First-principles data

Formula, Space group, Case, Functional, Remark, Mean radial shift ⟨Δr⟩ of the defect's first neighbours (negative if inward) [Å], Displacement d_max of the most displaced host atom [Å]
Mg14GaSn, P4/mmm, "v(Mg)^0 (site 5 of 5), calculated in a cell of 32 atoms", r²SCAN, -, -0.037, 0.173
Hg2ZnSe3, P3m1, "v(Se)^0 (next to 3 Hg and 1 Zn), calculated in a cell of 24 atoms", r²SCAN, -, -0.364, 0.663
Sr2Au3Zn4Sn, P-4m2, "v(Zn)^0 (site 2 of 3), calculated in a cell of 30 atoms", r²SCAN, -, 0.006, 0.109
Hf4SSe3Te4, Pm, "neutral Hf vacancy (site 1 of 4), 24-atom cell", r2SCAN+D3(BJ), -, -0.227, 1.791
škáchaite (CaCoC2O6), -, "Ca(Co)^0, calculated in a cell of 40 atoms", r²SCAN, -, 0.156, 0.179
HfMoN2, P-6m2, "neutral Hf vacancy, 32-atom cell", r²SCAN, -, 0.063, 0.685
La2AgAu3Sn4, P-4m2, "neutral Au vacancy (5-fold site), 30-atom cell", r²SCAN, -, -0.239, 0.486
LiSr4Fe3O12, Im-3m, "v(Fe)^0, calculated in a cell of 40 atoms", r²SCAN, -, 0.131, 0.135
WRu3Ge4, R3, "Ru(W)^0, calculated in a cell of 32 atoms", r²SCAN, -, -0.014, 0.061
Y2RuNi, Fm-3m, "v(Ni)^0, calculated in a cell of 32 atoms", r²SCAN, -, -0.011, 0.028
Pd2AuAgSn4, P2/m, "neutral Au-on-Pd antisite (next to 2 Au and 6 Sn), 32-atom cell", r²SCAN, -, 0.057, 0.097
La2Pd3InSn4, P-4m2, "In(Sn)^0 (site 1 of 3), calculated in a cell of 30 atoms", r²SCAN, -, 0.025, 0.035
Ag2SbBS4, Pmn2_1, "v(Sb)^0, calculated in a cell of 32 atoms", r²SCAN, -, -0.007, 0.749
ScTiPd2, P4/mmm, "neutral Sc-on-Pd antisite, 32-atom cell", r²SCAN, -, 0.033, 0.405
Hf3Ti5Si8, Pm, "Ti(Hf)^0 (site 1 of 3), calculated in a cell of 32 atoms", r²SCAN, -, -0.041, 0.051
LiSc2RuO6, P21/c, "neutral O vacancy (site 2 of 3), 40-atom cell", r²SCAN, not the ground state, 0.226, 0.602